Calculated properties

crystal & symmetry & system & theory & result \\
\hline
Hg$_2$Mg$_3$S$_4$Se & R3m & +4.5% shear strain between [11-20] and [0001] & HSE12 & calculated band gap 1.80 eV \\
Gd$_6$UO$_{12}$ & R$\bar{3}$ & - & MACE-MPA-0+D3(BJ) (machine-learned potential) & atomic volume 14.6 Å^3/atom \\